Simulation summary

CuBiO2 (Immm) by r2SCAN -> crystallographic density Dx 7.649 g cm⁻³, mean nearest-neighbour distance 1.916 Å, a 3.991 Å, b 5.921 Å, c 11.19 Å, d_min(Bi–any atom) 2.192 Å